At the Boltzmann equation in r²SCAN level, chalcopyrite-type CuPN2 shows a share of the lattice thermal conductivity that is tunnelling between modes at 300 K by the Boltzmann equation in r2SCAN of 2.14 %, a ratio of the best direction's lattice thermal conductivity to the worst's at 300 K by the Boltzmann equation in r2SCAN of 1.22, a lattice thermal conductivity in its worst direction at 300 K by the Boltzmann equation in r2SCAN of 14.03 W/(m K), a mean width of the phonons, as a share of their frequency, at 300 K by the Boltzmann equation in r2SCAN of 2.36 % and a mean lattice thermal conductivity in r2SCAN at 300 K of 15.06 W/(m K).
According to Boltzmann equation in r²SCAN, ordered MgSnAs1.5P0.5 (C2) has a share of the lattice thermal conductivity that is tunnelling between modes at 300 K by the Boltzmann equation in r2SCAN of 0.00 %, a ratio of the best direction's lattice thermal conductivity to the worst's at 300 K by the Boltzmann equation in r2SCAN of 1.18, a lattice thermal conductivity in its worst direction at 300 K by the Boltzmann equation in r2SCAN of 11.96 W/(m K), a mean width of the phonons, as a share of their frequency, at 300 K by the Boltzmann equation in r2SCAN of 0.80 % and a mean lattice thermal conductivity at 300 K by the Boltzmann equation in r2SCAN of 12.77 W/(m K).
According to Boltzmann equation in r²SCAN, CsTe2O6 (R-3m) has a share of the lattice thermal conductivity that is tunnelling between modes at 300 K by the Boltzmann equation in r2SCAN of 15.35 %, a ratio of the lattice thermal conductivity in r2SCAN at 300 K in the best direction to that in the worst of 1.04, a lattice thermal conductivity in r2SCAN at 300 K in the worst direction of 2.45 W/(m K), a mean width of the phonons, as a share of their frequency, in r2SCAN at 300 K of 2.4 % and a mean lattice thermal conductivity at 300 K by the Boltzmann equation in r2SCAN of 2.48 W/(m K).
At the Boltzmann equation in r²SCAN level, LiIn5O8 (F-43m) shows a share of the lattice thermal conductivity that is tunnelling between modes at 300 K by the Boltzmann equation in r2SCAN of 2.86 %, a ratio of the best direction's lattice thermal conductivity to the worst's at 300 K by the Boltzmann equation in r2SCAN of 1.00, a lattice thermal conductivity in its worst direction at 300 K by the Boltzmann equation in r2SCAN of 11.72 W/(m K), a mean width of the phonons, as a share of their frequency, at 300 K by the Boltzmann equation in r2SCAN of 1.45 % and a mean lattice thermal conductivity in r2SCAN at 300 K of 11.7 W/(m K).
At the Boltzmann equation in r²SCAN level, SrBiO3 (R3) shows a share of the lattice thermal conductivity that is tunnelling between modes at 300 K by the Boltzmann equation in r2SCAN of 18.51 %, a ratio of the best direction's lattice thermal conductivity to the worst's at 300 K by the Boltzmann equation in r2SCAN of 1.21, a lattice thermal conductivity in its worst direction at 300 K by the Boltzmann equation in r2SCAN of 2.06 W/(m K), a mean width of the phonons, as a share of their frequency, at 300 K by the Boltzmann equation in r2SCAN of 4.95 % and a mean lattice thermal conductivity at 300 K by the Boltzmann equation in r2SCAN of 2.35 W/(m K).
According to Boltzmann equation in r²SCAN, HfGeO4 (I41/a) has a share of the lattice thermal conductivity that is tunnelling between modes at 300 K by the Boltzmann equation in r2SCAN of 3.00 %, a ratio of the best direction's lattice thermal conductivity to the worst's at 300 K by the Boltzmann equation in r2SCAN of 1.42, a lattice thermal conductivity in its worst direction at 300 K by the Boltzmann equation in r2SCAN of 9.72 W/(m K), a mean width of the phonons, as a share of their frequency, in r2SCAN at 300 K of 1.1 % and a mean lattice thermal conductivity in r2SCAN at 300 K of 12.46 W/(m K).
According to Boltzmann equation in r²SCAN+rVV10, ordered Hg0.5Cd0.25Zn0.25S (I-42m) has a share of the lattice thermal conductivity that is tunnelling between modes at 300 K by the Boltzmann equation in r2SCAN of 13.28 %, a ratio of the best direction's lattice thermal conductivity to the worst's at 300 K by the Boltzmann equation in r2SCAN of 1.83, a lattice thermal conductivity in its worst direction at 300 K by the Boltzmann equation in r2SCAN of 0.67 W/(m K), a mean width of the phonons, as a share of their frequency, at 300 K by the Boltzmann equation in r2SCAN of 4.23 % and a mean lattice thermal conductivity at 300 K by the Boltzmann equation in r2SCAN of 1.04 W/(m K).
According to Boltzmann equation in r²SCAN+rVV10, W5N6 (P63/mcm) has a share of the lattice thermal conductivity that is tunnelling between modes at 300 K by the Boltzmann equation in r2SCAN of 1.10 % and a mean width of the phonons, as a share of their frequency, at 300 K by the Boltzmann equation in r2SCAN of 0.24 %.
At the Boltzmann equation in r²SCAN level, HgBe2Te3 (Cc) shows a share of the lattice thermal conductivity that is tunnelling between modes at 300 K by the Boltzmann equation in r2SCAN of 3.54 %, a ratio of the best direction's lattice thermal conductivity to the worst's at 300 K by the Boltzmann equation in r2SCAN of 1.12, a lattice thermal conductivity in its worst direction at 300 K by the Boltzmann equation in r2SCAN of 2.77 W/(m K), a mean width of the phonons, as a share of their frequency, at 300 K by the Boltzmann equation in r2SCAN of 1.37 % and a mean lattice thermal conductivity at 300 K by the Boltzmann equation in r2SCAN of 2.90 W/(m K).
According to Boltzmann equation in r²SCAN, RaNb2O6 (C2221) has a share of the lattice thermal conductivity that is tunnelling between modes at 300 K by the Boltzmann equation in r2SCAN of 30.38 %, a ratio of the best direction's lattice thermal conductivity to the worst's at 300 K by the Boltzmann equation in r2SCAN of 1.33, a lattice thermal conductivity in its worst direction at 300 K by the Boltzmann equation in r2SCAN of 1.79 W/(m K), a mean width of the phonons, as a share of their frequency, at 300 K by the Boltzmann equation in r2SCAN of 3.28 % and a mean lattice thermal conductivity in r2SCAN at 300 K of 1.99 W/(m K).
At the Boltzmann equation in r²SCAN+rVV10 level, Cd2OTe (I-42d) shows a share of the lattice thermal conductivity that is tunnelling between modes at 300 K by the Boltzmann equation in r2SCAN of 5.13 % and a mean width of the phonons, as a share of their frequency, at 300 K by the Boltzmann equation in r2SCAN of 2.37 %.
According to Boltzmann equation in r²SCAN, Gd2MoO6 (C2/c) has a share of the lattice thermal conductivity that is tunnelling between modes at 300 K by the Boltzmann equation in r2SCAN of 20.00 % and a mean width of the phonons, as a share of their frequency, in r2SCAN at 300 K of 2.5 %.